Compound & Symmetry & Case & Theory & Remark & Result \\
\hline
CuPd2Zr & No. 59 & (100)-oriented surface, 6.8-Å-thick slab & vdW-DF3-opt1 & doubtful: it includes the strain energy of another functional's geometry & specific surface energy 1.8 J/m2 \\
zirconium titanate & No. 113 & (100)-oriented surface, 9.4-Å-thick slab & HSE06 hybrid DFT & - & E_vac − E_CBM 4.0 eV \\
α-BiSeO3Cl & - & - & r2SCAN meta-GGA & - & formation energy per atom -1.1 eV/atom \\
Mo2TiHfN2 & No. 6 & neutral boron in an interstitial position (B(i)), simulation box of 24 atoms & AM05 & - & average DOS within approximately ±0.4 eV of the Fermi level 0.476 states/eV per atom \\
Rh2Ru & No. 164 & (11-20)-oriented surface, 6.7-Å-thick slab & GGA-PBEsol & - & work function 4.5 eV \\
Cu3TiS4 & No. 215 & sulfur-site chlorine (ClS), 1/16 substitution & HSE06 hybrid DFT & - & ΔE_sub -1.4 eV \\
PdIrLa & No. 74 & - & r2SCAN+SOC & - & volume per atom 19 Å^3/atom \\
Y2CS & P63/mmc & Si substituting for C, 1 in 8 & DFT-LDA & - & calculated HOMO-LUMO gap 0.000 eV \\
Y2CBrCl & No. 1 & - & r2SCAN+D3(BJ) & - & formation energy per atom -1.8 eV/atom \\
YSc2In3N6 & P4/mmm & Zr substituting for Y, 1 in 4 & r2SCAN meta-GGA & - & cell length a 3.283 Å; unit-cell parameter c 13.89 Å; average of the 6 shortest interatomic distances from the doping site 2.250 Å; relative change in volume per atom -1.027 % \\
Zr2BiO2 & I4/mmm & (101) surface, 3.5 Å film & SevenNet-l3i5 (machine-learned potential) & - & specific surface energy 0.8 J/m2 \\
Pd3VTi5 & No. 42 & - & MACE-MPA-0 (machine-learned potential) & - & volume per atom 16 Å^3/atom \\
LiNaO2 & No. 194 & (11-20)-oriented surface, 8.2-Å-thick slab & r2SCAN meta-GGA & - & specific surface energy 0.8 J/m2 \\
CuAg2 & No. 164 & silver-site cadmium (CdAg) (site 1 of 3), 1/24 substitution & r2SCAN+SOC & - & average DOS within approximately ±0.4 eV of the Fermi level 0.267 states/eV per atom \\
AgCo2 & No. 164 & - & PBEsol+SOC & - & average DOS within approximately ±0.2 eV of the Fermi level 0.795 states/eV per atom; largest on-site spin moment 1.696 Bohr magnetons; maximum on-site orbital magnetic moment (absolute value) 0.103 Bohr magnetons \\
AlScGe & No. 129 & (100)-oriented surface, 15.4-Å-thick slab & HISS & - & work function 4.0 eV \\
Ru4CrTi3 & No. 123 & - & GGA-PBEsol & - & net magnetic moment μ 0.2 μB per atom \\
ZnLi4N2 & No. 12 & - & GGA-PBEsol & - & median photon energy of the optical transitions 4.819 eV \\
L12 CrPt3 & Pm-3m & Hf substituting for Pt, 1 in 24 & HSE06 hybrid DFT & - & average DOS within approximately ±0.4 eV of the Fermi level 0.547 states/eV per atom; spin polarization near EF 18.50 %; largest on-site spin moment 3.482 Bohr magnetons \\
Cu2Ni5Co3 & No. 156 & cobalt-site iron (FeCo) (site 3 of 3), 16.7% Fe-doped & DFT-LDA & - & average DOS within approximately ±0.4 eV of the Fermi level 1.123 states/eV per atom; spin polarization near EF -60.41 %; total spin moment ms of the cell 16.64 Bohr magnetons; largest on-site spin moment 2.334 Bohr magnetons \\
Cu3Al & P3m1 & - & r2SCAN meta-GGA & - & cell length a 2.649 Å; unit-cell parameter c 16.25 Å; mass per unit volume 7.319 g cm⁻³; mean nearest-neighbour distance 2.535 Å; shortest interatomic contact 2.514 Å \\
Cs2CaCdI6 & P-3m1 & - & HSE06 hybrid DFT & - & formation energy per atom -1.5 eV/atom \\
ZnNa2Ge2Se6 & No. 69 & selenium-site arsenic (AsSe) (2-fold site), 1/24 substitution & r2SCAN meta-GGA & - & total spin moment ms of the cell 1 Bohr magnetons; largest on-site spin moment 0.428 Bohr magnetons \\
Ti2Mn2Co2GaAl & P-4m2 & neutral Al-on-Co antisite, 32-atom cell & r2SCAN meta-GGA & doubtful & average nearest-neighbor outward relaxation at the defect site 0.096 Å; largest atomic shift in the host crystal 0.127 Å \\
pentaniobium trisilicide & No. 193 & silicon-site vanadium, 1/12 substitution & r2SCAN meta-GGA & - & average DOS within approximately ±0.4 eV of the Fermi level 0.640 states/eV per atom \\
InCuAgAu & No. 156 & (11-20)-oriented surface, 7.5-Å-thick slab & HSE06 hybrid DFT & - & work function 4.3 eV \\
Zn3AuSr4 & No. 25 & gold-site platinum (PtAu), 1/4 substitution & OFR2 & - & average DOS within approximately ±0.4 eV of the Fermi level 0.767 states/eV per atom \\
Ti2TaC3 & No. 164 & - & HSE06 hybrid DFT & - & average DOS within approximately ±0.2 eV of the Fermi level 0.198 states/eV per atom \\
BiTi4N2S & No. 187 & (11-20)-oriented surface, 6.4-Å-thick slab & BEEF-vdW & - & work function 4.0 eV \\
MoW2 & No. 139 & (100)-oriented surface, 11.0-Å-thick slab & r2SCAN meta-GGA & - & mean nearest-neighbour distance 2.672 Å; slab thickness between the outermost nuclei 9.216 Å; shortest interatomic contact 2.624 Å \\
Mo3WSe2Te6 & No. 8 & neutral selenium-site vacancy (VSe) (site 1 of 2), 24-atom supercell, referenced to the pure elements & HSE06 hybrid DFT & doubtful: it includes the strain energy of another functional's geometry & defect formation energy 3.6 eV \\
Heusler AlTiZr2 & - & zirconium-site scandium (ScZr), 1/16 substitution & HSE06 hybrid DFT & - & average DOS within approximately ±0.4 eV of the Fermi level 0.481 states/eV per atom; spin polarization near EF -35.60 %; total spin moment ms of the cell 22.57 Bohr magnetons; largest on-site spin moment 1.876 Bohr magnetons \\